DFT results

1. N vacancy with added O near the Al2O3/Al0.25Ga0.75N(0001) interface, at a depth of 1.5 Å in Al0.25Ga0.75N, measured from interface 1 between its Ga face (0001) and Al2O3: r²SCAN (remark: one site in one model; shallow levels aren't counted) q (E_VBM ≤ EF ≤ E_CBM, Al0.25Ga0.75N) 1 e
2. a Ga dangling bond (backed by three N) with Zn in place of the Ga near the interface of SiO2 on the polar faces of Al0.25Ga0.75N, 0.6 Å into the Al0.25Ga0.75N from interface 1, the metal face, (0001), of Al0.25Ga0.75N against SiO2: r²SCAN (remark: one site in one model; shallow levels aren't counted) q (E_VBM ≤ EF ≤ E_CBM, Al0.25Ga0.75N) 0.00 e